| Formula | System | Functional | Remark | Y segregation energy relative to the slab centre (negative if favourable) [eV per Y] |
|---|---|---|---|---|
| free-standing (111) slab of polar orthorhombic (Pca21) HfO₂ with 6 cation layers | polar direction c, 1×2 lateral cell, positive face capped with 2 OH⁻ and negative face with 2 H⁺, 2 Y atoms on the Hf sublattice and 1 vacant O site per 90 Å² cell, dopants confined to the outermost cation layer of the negative-polarity face | one-shot HSE06 on r²SCAN+rVV10 orbitals and geometries | the same calculation in r2SCAN+rVV10 missed its lab check | -1.266 |
| free-standing rutile (P42/mnm) TiO₂(110) slab with 6 cation layers | unpassivated slab, 2×1 in-plane supercell, 2 Y in place of Ti and 1 missing O per 38 Å², dopants in the second cation plane | r²SCAN on r²SCAN+rVV10 geometries | the same calculation in r2SCAN+rVV10 missed its lab check | -0.247 |